{"formula": "the gas-phase reaction PH2(OSiMe3) → PH + SiMe3(OH)", "xc": "transition-state theory on PBE0-D3(BJ)", "remark": "not checked against measurements; the products need a change of spin", "log10 of the high-pressure rate constant in s⁻¹ (200 °C)": -16.0, "log10 of the high-pressure rate constant in s⁻¹ (300 °C)": -10.8, "log10 of the high-pressure rate constant in s⁻¹ (400 °C)": -7.2}
{"formula": "gas-phase reaction Ti(NMe2)3(O2CH) → TiH(NMe2)3 + CO2", "xc": "transition-state theory on CCSD(T)//PBE0-D3(BJ)", "remark": "not checked against measurements", "log10 of the high-pressure rate constant in s⁻¹ (200 °C)": -6.9, "log10 of the high-pressure rate constant in s⁻¹ (300 °C)": -3.4, "log10 of the high-pressure rate constant in s⁻¹ (400 °C)": -0.8}
{"formula": "gas-phase reaction SnH3(OSiMe3) → SnH2 + SiMe3(OH)", "xc": "transition-state theory on r²SCAN-D4//PBE0-D3(BJ)", "remark": "not checked against measurements", "log10 of the high-pressure rate constant in s⁻¹ (200 °C)": -8.0, "log10 of the high-pressure rate constant in s⁻¹ (300 °C)": -4.3, "log10 of the high-pressure rate constant in s⁻¹ (400 °C)": -1.7}
{"formula": "the gas-phase reaction PH2(OtBu) → PH + tBuOH", "xc": "transition-state theory on ωB97M(2)//PBE0-D3(BJ)", "remark": "not checked against measurements; the products need a change of spin", "log10 of the high-pressure rate constant in s⁻¹ (200 °C)": -15.2, "log10 of the high-pressure rate constant in s⁻¹ (300 °C)": -10.1, "log10 of the high-pressure rate constant in s⁻¹ (400 °C)": -6.5}
{"formula": "gas-phase reaction Ta(NEt2)5 → Ta(NHEt)(NEt2)4 + C2H4", "xc": "transition-state theory on ωB97M-V//PBE0-D3(BJ)", "remark": "not checked against measurements", "log10 of the high-pressure rate constant in s⁻¹ (200 °C)": -19.1, "log10 of the high-pressure rate constant in s⁻¹ (300 °C)": -13.4, "log10 of the high-pressure rate constant in s⁻¹ (400 °C)": -9.5}
{"formula": "gas-phase reaction GaH2(NCO) → GaH + HNCO", "xc": "transition-state theory on ωB97M(2)//PBE0-D3(BJ)", "remark": "not checked against measurements", "log10 of the high-pressure rate constant in s⁻¹ (200 °C)": -14.9, "log10 of the high-pressure rate constant in s⁻¹ (300 °C)": -9.8, "log10 of the high-pressure rate constant in s⁻¹ (400 °C)": -6.3}
{"formula": "gas-phase reaction Hf(NMe2)3(NiPr2) → HfH(NMe2)3 + iPrN=CMe2", "xc": "transition-state theory on ωB97M-V//PBE0-D3(BJ)", "remark": "not checked against measurements; the saddle lies below the separated products", "log10 of the high-pressure rate constant in s⁻¹ (200 °C)": -4.5, "log10 of the high-pressure rate constant in s⁻¹ (300 °C)": -1.4, "log10 of the high-pressure rate constant in s⁻¹ (400 °C)": 0.7}
{"formula": "gas-phase reaction BiH2(CF3) → BiH + CHF3", "xc": "transition-state theory on r²SCAN-D4//PBE0-D3(BJ)", "remark": "not checked against measurements; the products need a change of spin", "log10 of the high-pressure rate constant in s⁻¹ (200 °C)": -4.1, "log10 of the high-pressure rate constant in s⁻¹ (300 °C)": -1.1, "log10 of the high-pressure rate constant in s⁻¹ (400 °C)": 1.1}
{"formula": "gas-phase reaction GeH4 → GeH2 + H2", "xc": "transition-state theory on ωB97M(2)//PBE0-D3(BJ)", "remark": "not checked against measurements", "log10 of the high-pressure rate constant in s⁻¹ (200 °C)": -9.8, "log10 of the high-pressure rate constant in s⁻¹ (300 °C)": -5.5, "log10 of the high-pressure rate constant in s⁻¹ (400 °C)": -2.5}
{"formula": "gas-phase reaction Be(NEt2)2 → BeH(NEt2) + EtN=CHMe", "xc": "transition-state theory on ωB97M-V//PBE0-D3(BJ)", "remark": "not checked against measurements; the saddle lies below the separated products", "log10 of the high-pressure rate constant in s⁻¹ (200 °C)": -5.3, "log10 of the high-pressure rate constant in s⁻¹ (300 °C)": -2.1, "log10 of the high-pressure rate constant in s⁻¹ (400 °C)": 0.2}
{"formula": "gas-phase reaction ZnHPh → Zn + C6H6", "xc": "transition-state theory on PBE0-D3(BJ)", "remark": "not checked against measurements", "log10 of the high-pressure rate constant in s⁻¹ (200 °C)": -21.5, "log10 of the high-pressure rate constant in s⁻¹ (300 °C)": -15.2, "log10 of the high-pressure rate constant in s⁻¹ (400 °C)": -10.8}
{"formula": "gas-phase reaction Si(OEt)4 → SiH(OEt)3 + MeCHO", "xc": "transition-state theory on PBE0-D3(BJ)", "remark": "not checked against measurements", "log10 of the high-pressure rate constant in s⁻¹ (200 °C)": -19.4, "log10 of the high-pressure rate constant in s⁻¹ (300 °C)": -13.6, "log10 of the high-pressure rate constant in s⁻¹ (400 °C)": -9.6}